compound; symmetry; theory; result
Ce3 Li3 Pa1 S8; R-3m; HSE06 hybrid DFT; theoretical electronic band gap 1.40 eV
Bi2 Se4 Sn1; R-3m; HSE06 hybrid DFT; "theoretical minimum direct band gap 0.74 eV; theoretical SOC-corrected band gap 0.19 eV; theoretical SOC-corrected minimum direct gap 0.19 eV"
ZrIr2Zn; Fm-3m; r2SCAN meta-GGA; "real part of the relative permittivity at 633 nm -8.4; absorptive part ε_2 of the complex permittivity for 633 nm light 22"
Ag3 Al2 Au8; P2/m; r2SCAN meta-GGA; "average Ag Bader charge 0.21 e; average Au Bader charge -0.60 e; average Al Bader charge 2.08 e"
Mn4 O12 P3 Rb1; Pnnm; r2SCAN+U; "first-neighbor distance r(P–O) 1.52 Å; first-neighbor distance r(Mn–O) 2.03 Å; first-neighbor distance r(Rb–O) 2.87 Å"
Ag1 In1 Mg5; P4/mmm; r2SCAN meta-GGA; volume per atom 22.4 Å³ per atom
Se3 Sn4 Te1; Pm; r2SCAN+rVV10; "m_h* (∥ b) 0.21 m0; m_h* (3° from a*) 0.78 m0; m_h* (3° from c) 6.6 m0"
Cu3Mn2F12·12H2O; P-1; r2SCAN+U; E_f -1.50 eV per atom
La6 Mg1 Ru2; C2/m; r2SCAN meta-GGA; "imaginary part of the interband dielectric function at 0.5 eV 81; imaginary part of the interband dielectric function at 0.75 eV 66; imaginary part of the interband dielectric function at 1 eV 40; imaginary part of the interband dielectric function at 1.25 eV 33; imaginary part of the interband dielectric function at 1.5 eV 26; imaginary part of the interband dielectric function at 2 eV 23"
Nd12C6I17; C2/c; r2SCAN+rVV10; "⟨V_Bader⟩(Nd) 20.9 Å^3; ⟨V_Bader⟩(C) 16.0 Å^3; ⟨V_Bader⟩(I) 47.9 Å^3"
Al1 O3 Rb3; C2/m; r2SCAN meta-GGA; "electron effective mass at 30° from the normal to the ab plane 0.39 m0; conduction-band effective mass along b 0.39 m0; m_e* at 30° from a 0.45 m0"
La3Ir2Ga4; C2/m; r2SCAN meta-GGA; "volume-normalized absorption cross section of a small nanosphere in water (400–700 nm) 16 μm²/μm³; volume-normalized absorption cross section of a small nanosphere in water (700–1350 nm) 5.3 μm²/μm³"
Ag1 Ba2 Sn2 Zn1; P-6m2; r2SCAN meta-GGA; DOS at E_F with SOC 0.41 per eV per atom
Ge1 Rb3 S3; C2/m; r2SCAN+rVV10; "dE_g/dP 59.8 meV/GPa; theoretical derivative of the band gap with respect to ln V -1.35 eV; theoretical V(∂E_g^dir/∂V) -1.64 eV; bulk modulus (K) 22.6 GPa"
Sr2Pt4ZnAs3; P-4m2; r2SCAN meta-GGA; "lightness (L*) 76; a* -6; CIE 1976 b* coordinate 8; C*_ab 10"
La3SbS2; Immm; r2SCAN+rVV10; DOS at E_F with SOC 0.47 per eV per atom